{"compound": "Hf", "space_group": "#194", "system": "H at an interstitial site, competing low-energy geometry, H–Hf coordination number 6, d(H–nearest ideal Hf site) = 2.23 Å", "method": "r2SCAN", "shortest H-Hf interatomic distance [Å]": 2.26}
{"compound": "HfN", "space_group": "#225", "system": "H at an interstitial site, energetically preferred site, H with 4 Hf and 4 N neighbors", "method": "r2SCAN", "shortest H-Hf interatomic distance [Å]": 1.92, "shortest H-N interatomic distance [Å]": 2.10, "d(H–nearest ideal N site) [Å]": 1.95}